DFT results

| compound | symmetry | system | functional | remark | result |
|---|---|---|---|---|---|
| Ir4Ru (10-11) surface | R-3m, No. 166 | 9.3 Å thick | optPBE-vdW | doubtful: it includes the strain energy of another functional's geometry | surface formation energy 2.9 J m-2 |
| AlPtTcTi | F-43m, No. 216 | - | HSE06 | - | heat of formation -1.1 eV per atom |
| SrAgTeF | P4/nmm | (100) surface, 6.4 Å film | HISS | - | E_vac − E_VBM 3.8 eV |
| Cu2CoRuTi4 | P4mm, No. 99 | - | PET-OMat-S (machine-learned potential) | - | heat of formation -0.2 eV per atom |
| Cu2AgPt | R-3m, No. 166 | - | r²SCAN | - | unit cell dimension a 2.736 Å; cell parameter along the c axis 51.96 Å |
| Mg6Si2SO | C2/m | - | vdW-DF2 | doubtful: it relaxed to a cell whose proportions differ from the given one's by over 8% | enthalpy of mixing ΔH_mix from the Imma end members Mg3SiO and Mg3SiS 31.71 meV/atom |
| MnN4H8Cl2 | C2/m, No. 12 | - | LDA | - | largest local magnetic moment (spin contribution) 4.307 μB |
| HfSe3 | - | neutral Se vacancy (4-fold site) in a sheet, periodic cell with 32 atoms | TM | doubtful | WF 5.3 eV |